Compound, Space group, Theory, V/N [Å3/atom]
elpasolite-type K2LiFeF6, -, r2SCAN+U, 12.7
monoclinic Rb2PmYSe4, "P2/m, no. 10", r2SCAN+rVV10, 31.0
C9H21Bi, Pc, r2SCAN+rVV10, 8.6
monoclinic Na3NdPm2Te6, "C2/m, no. 12", r2SCAN+rVV10, 32.6